Simulation summary

crystal  case  functional  remark  solution energy (taking up rock-salt MgO and giving off β-Ga2O3) [eV per Mg]  vacuum-level step change ΔΔE_vac (doped minus undoped, dopant side minus opposite side) [eV]
freestanding Ga2O3 membrane with (100) faces and 6 cation layers, taken from the β polymorph (C2/m)  indexed on a 12.2 × 3.0 × 5.8 Å cell, 2×1 cell, bare, doped with 2 Mg for Ga and 1 O vacancy per 35 Å² cell, dopants in the outermost cation layer  r²SCAN on r²SCAN+rVV10 geometries  not checked against measurements  0.672  -0.24